Simulation summary

Crystal  Symmetry  Functional  Remark  Energy of mixing from BaNbO3 and SrNbO3 in the Pm-3m structure [meV/atom]
BaSrNb2O6  Fm-3m, No. 225  PBEsol  doubtful: the cell and its end members may not have kept one structure  3.074